First-principles data

Ca4Cu5Sn3 in #8; DFT-r2SCAN; formation energy -0.36 eV/atom
Pd2InO4 in I41/a; DFT-r2SCAN; formation energy -1.02 eV/atom
ScRuAl in #74; DFT-r2SCAN; formation energy -0.65 eV/atom
Sc9MgHf2 in #123; DFT-r2SCAN; formation energy 0.08 eV/atom
YBi2NiO6 in #146; r2SCAN+U; formation energy -1.82 eV/atom
Cu(BF4)F in P4/n; r2SCAN+U; formation energy -2.56 eV/atom
Y2PtZn in Fm-3m; DFT-r2SCAN; formation energy -0.84 eV/atom
CsHgIBr2 in #11; r2SCAN+rVV10; formation energy -1.10 eV/atom
B2 YCd in Pm-3m; DFT-r2SCAN; formation energy -0.40 eV/atom
Cs2NpI4Cl2 in #12; r2SCAN+rVV10; formation energy -1.79 eV/atom
Ca2LuNbO6 in #14; DFT-r2SCAN; formation energy -3.40 eV/atom
MnPtO4 in P21/c; r2SCAN+U; formation energy -1.27 eV/atom
U3ZrSb5 in P63/mcm; r2SCAN+rVV10; formation energy -0.73 eV/atom
FeRhCu in I4mm; DFT-r2SCAN; formation energy -0.07 eV/atom
BaAgGa2Al in #119; DFT-r2SCAN; formation energy -0.39 eV/atom
YWB3 in P21/m; DFT-r2SCAN; formation energy -0.61 eV/atom
MnRhGa in P63/mmc; DFT-r2SCAN; formation energy -0.54 eV/atom
Pa2O3Br4 in #12; r2SCAN+rVV10; formation energy -2.67 eV/atom
Zn4Al3 in #2; DFT-r2SCAN; formation energy 0.04 eV/atom
MoRh8 in #139; DFT-r2SCAN; formation energy -0.14 eV/atom
Sr3Pt7Ag2 in #166; DFT-r2SCAN; formation energy -0.72 eV/atom
MgIr2Al3 in #65; DFT-r2SCAN; formation energy -0.72 eV/atom
SrSb2Te4 in #63; r2SCAN+rVV10; formation energy -0.59 eV/atom
RbAg2TaBr8 in #2; r2SCAN+rVV10; formation energy -0.95 eV/atom
C16H16N4OS in #2; r2SCAN+rVV10; formation energy -0.05 eV/atom
Ca2MgNpO6 in P21/c; r2SCAN+U; formation energy -3.22 eV/atom
Na4Ce3TbS8 in #166; DFT-r2SCAN; formation energy -2.10 eV/atom
Pd2InSb in P-6m2; DFT-r2SCAN; formation energy -0.48 eV/atom
Gd2Mn2O5S2 in #139; DFT-r2SCAN; formation energy -2.35 eV/atom
Ti3Ta3Pt2 in #155; DFT-r2SCAN; formation energy -0.62 eV/atom
PdPt2Cu2 in #65; DFT-r2SCAN; formation energy -0.06 eV/atom
Ba2PbNpO6 in C2/m; r2SCAN+U; formation energy -2.82 eV/atom